First-principles data

| crystal | symmetry | case | method | result |
|---|---|---|---|---|
| Hf2TiNbSi8 | C222 | - | r²SCAN+SOC | electronic DOS in a window of about ±0.4 eV centered on the Fermi energy 0.253 states/eV per atom |
| Co2Pt6Ni | Fmmm | (010) surface, 22.5 Å film | EAM (force field) | surface energy σ 2.52 J m⁻² |
| Sc4AuGa3 | P4/mmm | - | r2SCAN | electronic DOS in a window of about ±0.2 eV centered on the Fermi energy 0.634 states/eV per atom |
| La2PdPtGa4Al8 | I4/mmm | - | r²SCAN+rVV10 | electronic DOS in a window of about ±0.4 eV centered on the Fermi energy 0.206 states/eV per atom |